First-principles data

ωB97X-D3(BJ) predicts that the gas-phase reaction Mo(CO)5 + SiH(OSiH3)3 → MoH(Si(OSiH3)3)(CO)5 (second reactant: a molecular model of a hydride; surface modeled: silica) has a net charge on the Mo atom in reactant 1 by Hirshfeld partitioning of 0.27 e, a length of the reacting H–Si bond in the second reactant of 1.47 angstrom and a Mayer's bond order for the reacting hydrogen-silicon bond in the second-listed reactant of 0.97.